RPBE + harmonic transition-state theory on rescaled r2SCAN geometries and vibrations run on ZrN (space group Fm-3m, cubic), interstitial bromine (Br_{i}) diffusion, host N pushed off its site and replaced by Br in the relaxed initial state (remark: not checked against measurements; the small cell strains the interstitial, raising its energy; the small cell strains the saddle, raising its energy; most of the impurity would be trapped at vacancies, so a measured diffusivity would be lower) finished: base-10 logarithm of the diffusivity D (m²/s) at 100 °C = -40.6, base-10 logarithm of the diffusivity D (m²/s) at 400 °C = -25.7, base-10 logarithm of the diffusivity D (m²/s) at 800 °C = -18.8, effective activation energy of diffusivity, −kB d(ln D)/d(1/T), at 400 °C = 2.47 eV, log10 D0 (D0 in m²/s, T = 400 °C) = -7.2
RPBE + harmonic transition-state theory on rescaled r2SCAN geometries and vibrations run on TiAlN2 (space group I41/amd, tetragonal), interstitial boron (B_{i}) diffusion, kick-out of N by B, fastest direction, within the (001) plane (remark: not checked against measurements; most of the impurity would be trapped at vacancies, so a measured diffusivity would be lower) finished: base-10 logarithm of the diffusivity D (m²/s) at 100 °C = -18.0, base-10 logarithm of the diffusivity D (m²/s) at 400 °C = -13.0, base-10 logarithm of the diffusivity D (m²/s) at 800 °C = -10.4, effective activation energy of diffusivity, −kB d(ln D)/d(1/T), at 400 °C = 0.85 eV, log10 D0 (D0 in m²/s, T = 400 °C) = -6.6
RPBE + harmonic transition-state theory on rescaled r2SCAN geometries and vibrations run on TaSi2 (space group P6222, hexagonal), interstitial nitrogen (N_{i}) diffusion, along the fastest diffusion direction, in the (001) plane (remark: not checked against measurements; a lower path may have been missed) finished: base-10 logarithm of the diffusivity D (m²/s) at 100 °C = -16.2, base-10 logarithm of the diffusivity D (m²/s) at 400 °C = -11.9, base-10 logarithm of the diffusivity D (m²/s) at 800 °C = -9.9, effective activation energy of diffusivity, −kB d(ln D)/d(1/T), at 400 °C = 0.73 eV, log10 D0 (D0 in m²/s, T = 400 °C) = -6.4
r2SCAN+rVV10 + harmonic transition-state theory on rescaled r2SCAN geometries and vibrations run on TiAl3 (space group I4/mmm, tetragonal), interstitial phosphorus (P_{i}) diffusion, phosphorus substitutes for and ejects a lattice aluminum atom during migration, along [001], where diffusion is fastest (remark: not checked against measurements; most of the impurity would be trapped at vacancies, so a measured diffusivity would be lower) finished: base-10 logarithm of the diffusivity D (m²/s) at 100 °C = -25.7, base-10 logarithm of the diffusivity D (m²/s) at 400 °C = -16.6, base-10 logarithm of the diffusivity D (m²/s) at 800 °C = -12.5, effective activation energy of diffusivity, −kB d(ln D)/d(1/T), at 400 °C = 1.49 eV, log10 D0 (D0 in m²/s, T = 400 °C) = -5.5
r2SCAN + harmonic transition-state theory run on excess bromine atom in a-Ta2N, averaged over structural models, excluding tunneling (remark: not checked against measurements; a cell of the glass isn't fully settled; the settled glass's own saddles weren't calculated, which makes the barrier unsure; a most stable site has a host atom moved to another place, and a lower one may have been missed; mostly host atoms move at a saddle, so the prefactor is poor; an unconverged hop may be higher; a site's energy may be too low, if the glass itself settled; for H in metallic glasses such barriers are mostly above the measured ones; a learned potential made the glass; may be off by several orders of magnitude) finished: decimal logarithm of diffusivity D in m²·s⁻¹ at T = 25 °C = -79.8, decimal logarithm of diffusivity D in m²·s⁻¹ at T = 100 °C = -65.2, decimal logarithm of diffusivity D in m²·s⁻¹ at T = 400 °C = -39.3
RPBE + harmonic transition-state theory on rescaled r2SCAN geometries and vibrations run on VSi2 (space group P6222, hexagonal), interstitial sulfur (S_{i}) diffusion, path through substitutional S formed by Si kick-out, along the minimum-D direction [001] (remark: not checked against measurements; an unconverged hop may be higher; most of the impurity would be trapped at vacancies, so a measured diffusivity would be lower; reaching this path from the most stable site may cost more) finished: base-10 logarithm of the diffusivity D (m²/s) at 100 °C = -14.2, base-10 logarithm of the diffusivity D (m²/s) at 400 °C = -10.6, base-10 logarithm of the diffusivity D (m²/s) at 800 °C = -9.0, effective activation energy of diffusivity, −kB d(ln D)/d(1/T), at 400 °C = 0.59 eV, log10 D0 (D0 in m²/s, T = 400 °C) = -6.2
RPBE + harmonic transition-state theory on rescaled r2SCAN geometries and vibrations run on excess oxygen atom in a-W36Si14N50, averaged over structural models, excluding tunneling (remark: not checked against measurements; for H in metallic glasses such barriers are mostly above the measured ones; a learned potential made the glass; may be off by several orders of magnitude) finished: decimal logarithm of diffusivity D in m²·s⁻¹ at T = 25 °C = -65.0, decimal logarithm of diffusivity D in m²·s⁻¹ at T = 100 °C = -53.3, decimal logarithm of diffusivity D in m²·s⁻¹ at T = 400 °C = -32.4
r2SCAN + harmonic transition-state theory run on HfB2 (space group P6/mmm, hexagonal), interstitial chlorine (Cl_{i}) diffusion, slowest axis, ∥ (001) plane (remark: not checked against measurements; most of the impurity would be trapped at vacancies, so a measured diffusivity would be lower) finished: base-10 logarithm of the diffusivity D (m²/s) at 100 °C = -21.7, base-10 logarithm of the diffusivity D (m²/s) at 400 °C = -15.1, base-10 logarithm of the diffusivity D (m²/s) at 800 °C = -12.1, effective activation energy of diffusivity, −kB d(ln D)/d(1/T), at 400 °C = 1.09 eV, log10 D0 (D0 in m²/s, T = 400 °C) = -7.0
PBEsol + harmonic transition-state theory on rescaled r2SCAN geometries and vibrations run on Ni2Al3 (space group P-3m1, trigonal), interstitial fluorine (F_{i}) diffusion, slowest axis ∥ [001] (remark: not checked against measurements; the barrier within one plane is at rougher settings; one saddle of the network is mostly a move of host atoms, with an assumed prefactor; one hop wasn't confirmed by a DFT saddle, so a barrier may be higher; reaching this path from the most stable site may cost more) finished: base-10 logarithm of the diffusivity D (m²/s) at 100 °C = -50.2, base-10 logarithm of the diffusivity D (m²/s) at 400 °C = -30.3, base-10 logarithm of the diffusivity D (m²/s) at 800 °C = -21.2, effective activation energy of diffusivity, −kB d(ln D)/d(1/T), at 400 °C = 3.30 eV, log10 D0 (D0 in m²/s, T = 400 °C) = -5.6
RPBE + harmonic transition-state theory on rescaled r2SCAN geometries and vibrations run on Ti2AlN (space group P63/mmc), B migration by the interstitial mechanism, in the slowest direction, along [001] (remark: not checked against measurements) finished: base-10 logarithm of the diffusivity D (m²/s) at 100 °C = -66.6, base-10 logarithm of the diffusivity D (m²/s) at 400 °C = -39.3, base-10 logarithm of the diffusivity D (m²/s) at 800 °C = -26.7, effective activation energy of diffusivity, −kB d(ln D)/d(1/T), at 400 °C = 4.52 eV, log10 D0 (D0 in m²/s, T = 400 °C) = -5.5
PBEsol + harmonic transition-state theory on rescaled r2SCAN geometries and vibrations run on Ti5Si3 (space group P63/mcm, hexagonal), interstitial bromine (Br_{i}) diffusion, slowest axis, ∥ (001) plane (remark: not checked against measurements; one saddle of the network is mostly a move of host atoms, with an assumed prefactor) finished: base-10 logarithm of the diffusivity D (m²/s) at 100 °C = -92.9, base-10 logarithm of the diffusivity D (m²/s) at 400 °C = -53.8, base-10 logarithm of the diffusivity D (m²/s) at 800 °C = -35.6, effective activation energy of diffusivity, −kB d(ln D)/d(1/T), at 400 °C = 6.51 eV, log10 D0 (D0 in m²/s, T = 400 °C) = -5.1
r2SCAN + harmonic transition-state theory run on PtAl2 (space group Fm-3m), Ar migration by the interstitial mechanism, at rest Ar takes a site of Pt and pushes that atom out (remark: not checked against measurements; the lowest interstitial has a host atom off its site, which may take a high barrier to reach; in the undisturbed crystal it would dissolve less, bind to vacancies much more strongly and perhaps move faster; the saddle has a very soft mode, so its vibrations are rough; one saddle of the network is mostly a move of host atoms, with an assumed prefactor; reaching this path from the most stable site may cost more) finished: base-10 logarithm of the diffusivity D (m²/s) at 100 °C = -30.9, base-10 logarithm of the diffusivity D (m²/s) at 400 °C = -20.1, base-10 logarithm of the diffusivity D (m²/s) at 800 °C = -15.1, effective activation energy of diffusivity, −kB d(ln D)/d(1/T), at 400 °C = 1.79 eV, log10 D0 (D0 in m²/s, T = 400 °C) = -6.8
r2SCAN+rVV10 + harmonic transition-state theory on rescaled r2SCAN geometries and vibrations run on Nb4N3 (space group I4/mmm), B migration by the interstitial mechanism, on the way B takes a site of N and pushes that atom out, in the fastest direction, within the (001) plane (remark: not checked against measurements; a lower path may have been missed) finished: base-10 logarithm of the diffusivity D (m²/s) at 100 °C = -65.6, base-10 logarithm of the diffusivity D (m²/s) at 400 °C = -38.7, base-10 logarithm of the diffusivity D (m²/s) at 800 °C = -26.2, effective activation energy of diffusivity, −kB d(ln D)/d(1/T), at 400 °C = 4.48 eV, log10 D0 (D0 in m²/s, T = 400 °C) = -5.1
RPBE + harmonic transition-state theory on rescaled r2SCAN geometries and vibrations run on AuAl2 (space group Fm-3m, cubic), interstitial argon (Ar_{i}) diffusion, path involves Al kick-out, forming Ar_Al (remark: not checked against measurements; one saddle of the network is mostly a move of host atoms, with an assumed prefactor; most of the impurity would be trapped at vacancies, so a measured diffusivity would be lower) finished: base-10 logarithm of the diffusivity D (m²/s) at 100 °C = -9.4, base-10 logarithm of the diffusivity D (m²/s) at 400 °C = -7.6, base-10 logarithm of the diffusivity D (m²/s) at 800 °C = -6.8, effective activation energy of diffusivity, −kB d(ln D)/d(1/T), at 400 °C = 0.29 eV, log10 D0 (D0 in m²/s, T = 400 °C) = -5.4
RPBE + harmonic transition-state theory on rescaled r2SCAN geometries and vibrations run on WSi2 (space group I4/mmm), P migration by the interstitial mechanism, on the way P takes a site of Si and pushes that atom out, in the fastest direction, along [001] (remark: not checked against measurements; most of the impurity would be trapped at vacancies, so a measured diffusivity would be lower; reaching this path from the most stable site may cost more) finished: base-10 logarithm of the diffusivity D (m²/s) at 100 °C = -19.1, base-10 logarithm of the diffusivity D (m²/s) at 400 °C = -13.3, base-10 logarithm of the diffusivity D (m²/s) at 800 °C = -10.5, effective activation energy of diffusivity, −kB d(ln D)/d(1/T), at 400 °C = 0.97 eV, log10 D0 (D0 in m²/s, T = 400 °C) = -6.0
r2SCAN+rVV10 + harmonic transition-state theory on rescaled r2SCAN geometries and vibrations run on RhSi (space group Pnma, orthorhombic), interstitial helium (He_{i}) diffusion, path through substitutional He formed by Si kick-out, along the minimum-D direction [100] (remark: not checked against measurements) finished: base-10 logarithm of the diffusivity D (m²/s) at 100 °C = -22.5, base-10 logarithm of the diffusivity D (m²/s) at 400 °C = -14.9, base-10 logarithm of the diffusivity D (m²/s) at 800 °C = -11.5, effective activation energy of diffusivity, −kB d(ln D)/d(1/T), at 400 °C = 1.25 eV, log10 D0 (D0 in m²/s, T = 400 °C) = -5.6